| compound | symmetry | theory | remark | result |
|---|---|---|---|---|
| SnRuBa2O6 | P4/mmm, tetragonal | MACE-MPA-0 (machine-learned potential) | - | elastic constant C44 78.01 GPa; Voigt-Reuss-Hill Poisson ratio ν_VRH 0.278; longitudinal acoustic velocity (polycrystalline average) 5.885 km s⁻¹; speed of sound (shear waves, polycrystal) 3.265 km s⁻¹; θD from the mean sound velocity 448.0 K |
| AlAg2Pd2 | I4/mmm, tetragonal | PET-MAD-S 1.6 (machine-learned potential) | - | elastic constant C44 63.07 GPa; Voigt-Reuss-Hill Poisson ratio ν_VRH 0.328; longitudinal acoustic velocity (polycrystalline average) 4.212 km s⁻¹; speed of sound (shear waves, polycrystal) 2.131 km s⁻¹; θD from the mean sound velocity 284.6 K |
| Mg3Hg3S5Te | P3m1, trigonal | MACE-MPA-0 (machine-learned potential) | - | elastic constant C44 12.36 GPa; Voigt-Reuss-Hill Poisson ratio ν_VRH 0.363; longitudinal acoustic velocity (polycrystalline average) 3.616 km s⁻¹; speed of sound (shear waves, polycrystal) 1.678 km s⁻¹; θD from the mean sound velocity 188.6 K |
| Ni2La2SiAs | P-6m2, hexagonal | SevenNet-l3i5 (machine-learned potential) | - | elastic constant C44 36.76 GPa; Voigt-Reuss-Hill Poisson ratio ν_VRH 0.367; longitudinal acoustic velocity (polycrystalline average) 4.535 km s⁻¹; speed of sound (shear waves, polycrystal) 2.077 km s⁻¹; θD from the mean sound velocity 253.8 K |
| GaHf2O | R3m, rhombohedral | MACE-MPA-0 (machine-learned potential) | doubtful: it relaxed to a cell whose proportions differ from the given one's by over 8% | elastic constant C44 81.71 GPa; Voigt-Reuss-Hill Poisson ratio ν_VRH 0.331; longitudinal acoustic velocity (polycrystalline average) 4.194 km s⁻¹; speed of sound (shear waves, polycrystal) 2.108 km s⁻¹; θD from the mean sound velocity 280.7 K |
| AuRbS2 | P4/mbm, tetragonal | PET-MAD-S 1.6+D3(BJ) (machine-learned potential) | - | elastic constant C44 13.98 GPa; Voigt-Reuss-Hill Poisson ratio ν_VRH 0.273; longitudinal acoustic velocity (polycrystalline average) 3.114 km s⁻¹; speed of sound (shear waves, polycrystal) 1.740 km s⁻¹; θD from the mean sound velocity 194.8 K |
| In3Ga2B2Bi7 | R3m, rhombohedral | PET-OMAD-S (machine-learned potential) | - | elastic constant C44 14.55 GPa; Voigt-Reuss-Hill Poisson ratio ν_VRH 0.348; longitudinal acoustic velocity (polycrystalline average) 2.845 km s⁻¹; speed of sound (shear waves, polycrystal) 1.374 km s⁻¹; θD from the mean sound velocity 146.9 K |
| GaIn3Sb4 | P-4m2, tetragonal | DFT (PBEsol) | - | elastic constant C44 27.79 GPa; Voigt-Reuss-Hill Poisson ratio ν_VRH 0.293; estimated Vickers hardness (empirical correlation) 3.230 GPa; longitudinal acoustic velocity (polycrystalline average) 3.593 km s⁻¹; speed of sound (shear waves, polycrystal) 1.946 km s⁻¹; θD from the mean sound velocity 201.3 K |
| HfTa2Mo | P4/mmm | PET-MAD-S 1.6 (machine-learned potential) | - | elastic constant C44 78.22 GPa; Voigt-Reuss-Hill Poisson ratio ν_VRH 0.294; longitudinal acoustic velocity (polycrystalline average) 4.007 km s⁻¹; speed of sound (shear waves, polycrystal) 2.164 km s⁻¹; θD from the mean sound velocity 272.3 K |
| PbRhHfLi | F-43m, cubic | DFT (PBEsol) | - | elastic constant C44 80.15 GPa; Voigt-Reuss-Hill Poisson ratio ν_VRH 0.302; longitudinal acoustic velocity (polycrystalline average) 4.140 km s⁻¹; speed of sound (shear waves, polycrystal) 2.204 km s⁻¹; θD from the mean sound velocity 285.9 K |
| PtMo2W | P4/mmm, tetragonal | EAM (force field) | - | elastic constant C44 54.45 GPa; Voigt-Reuss-Hill Poisson ratio ν_VRH 0.399; longitudinal acoustic velocity (polycrystalline average) 3.673 km s⁻¹; speed of sound (shear waves, polycrystal) 1.504 km s⁻¹; θD from the mean sound velocity 198.1 K |
| Zn2Ru | P4/mmm, tetragonal | DFT (PBEsol) | - | elastic constant C44 70.21 GPa; isotropically averaged Drude plasma energy 5.367 eV; intraband plasma frequency ωp (E ∥ ab) 5.541 eV; free-carrier plasma energy in the c direction 5.002 eV; product of resistivity and electron mean free path, averaged over directions 10.66 10⁻¹⁶ Ω m²; basal-plane resistivity scaling figure of merit (ρ0λ) 10.10 10⁻¹⁶ Ω m² |
| ZnMg3Si2O8 | P-3m1, trigonal | rigid-ion Morse (force field) | - | elastic constant C44 68.18 GPa; Voigt-Reuss-Hill Poisson ratio ν_VRH 0.318; longitudinal acoustic velocity (polycrystalline average) 7.001 km s⁻¹; speed of sound (shear waves, polycrystal) 3.620 km s⁻¹; θD from the mean sound velocity 548.0 K |
| OsTaLiGe | F-43m, cubic | DFT (PBEsol) | - | elastic constant C44 132.1 GPa; Voigt-Reuss-Hill Poisson ratio ν_VRH 0.308; longitudinal acoustic velocity (polycrystalline average) 4.937 km s⁻¹; speed of sound (shear waves, polycrystal) 2.602 km s⁻¹; θD from the mean sound velocity 358.6 K |
| AlGa2Ge | P4/mmm | PET-OMat-S (machine-learned potential) | - | elastic constant C44 9.71 GPa; Voigt-Reuss-Hill Poisson ratio ν_VRH 0.393; longitudinal acoustic velocity (polycrystalline average) 3.876 km s⁻¹; speed of sound (shear waves, polycrystal) 1.625 km s⁻¹; θD from the mean sound velocity 206.7 K |
| Ga2Co2Sr | I4/mmm, tetragonal | SevenNet-0 (machine-learned potential) | - | elastic constant C44 22.91 GPa; Voigt-Reuss-Hill Poisson ratio ν_VRH 0.357; longitudinal acoustic velocity (polycrystalline average) 4.102 km s⁻¹; speed of sound (shear waves, polycrystal) 1.933 km s⁻¹; θD from the mean sound velocity 247.2 K |
| SnGe2C | R3m, rhombohedral | PET-OMAD-S (machine-learned potential) | - | elastic constant C44 40.48 GPa; Voigt-Reuss-Hill Poisson ratio ν_VRH 0.259; estimated Vickers hardness (empirical correlation) 7.693 GPa; longitudinal acoustic velocity (polycrystalline average) 5.111 km s⁻¹; speed of sound (shear waves, polycrystal) 2.916 km s⁻¹; θD from the mean sound velocity 360.8 K |
| ScSi2NbO8 | I-4m2, tetragonal | PET-OMat-S (machine-learned potential) | - | elastic constant C44 99.57 GPa; Voigt-Reuss-Hill Poisson ratio ν_VRH 0.295; longitudinal acoustic velocity (polycrystalline average) 9.026 km s⁻¹; speed of sound (shear waves, polycrystal) 4.870 km s⁻¹; θD from the mean sound velocity 733.7 K |
| TaCaN2 | R-3m, rhombohedral | PET-OMat-S (machine-learned potential) | - | elastic constant C44 138.2 GPa; Voigt-Reuss-Hill Poisson ratio ν_VRH 0.207; longitudinal acoustic velocity (polycrystalline average) 6.624 km s⁻¹; speed of sound (shear waves, polycrystal) 4.026 km s⁻¹; θD from the mean sound velocity 575.1 K |
| ZrMo2AlN4 | P3m1 | PET-OMAD-S (machine-learned potential) | - | elastic constant C44 47.36 GPa; Voigt-Reuss-Hill Poisson ratio ν_VRH 0.377; longitudinal acoustic velocity (polycrystalline average) 6.680 km s⁻¹; speed of sound (shear waves, polycrystal) 2.966 km s⁻¹; θD from the mean sound velocity 433.8 K |
| In5As4Sb | R3m, rhombohedral | DFT-LDA | - | elastic constant C44 23.17 GPa; Voigt-Reuss-Hill Poisson ratio ν_VRH 0.303; estimated Vickers hardness (empirical correlation) 3.846 GPa; longitudinal acoustic velocity (polycrystalline average) 3.962 km s⁻¹; speed of sound (shear waves, polycrystal) 2.108 km s⁻¹; θD from the mean sound velocity 228.7 K |
| Na2ZnSnTe4 | I-4 | MACE-MPA-0 (machine-learned potential) | - | elastic constant C44 9.69 GPa; Voigt-Reuss-Hill Poisson ratio ν_VRH 0.356; longitudinal acoustic velocity (polycrystalline average) 2.345 km s⁻¹; speed of sound (shear waves, polycrystal) 1.110 km s⁻¹; θD from the mean sound velocity 111.8 K |
| AlLiS2 | R-3m, rhombohedral | PET-MAD-S 1.6 (machine-learned potential) | - | elastic constant C44 33.92 GPa; Voigt-Reuss-Hill Poisson ratio ν_VRH 0.207; longitudinal acoustic velocity (polycrystalline average) 7.141 km s⁻¹; speed of sound (shear waves, polycrystal) 4.339 km s⁻¹; θD from the mean sound velocity 566.9 K |
| YNbP2 | R-3m | PET-MAD-S 1.6 (machine-learned potential) | - | elastic constant C44 93.31 GPa; Voigt-Reuss-Hill Poisson ratio ν_VRH 0.287; longitudinal acoustic velocity (polycrystalline average) 6.140 km s⁻¹; speed of sound (shear waves, polycrystal) 3.354 km s⁻¹; θD from the mean sound velocity 417.2 K |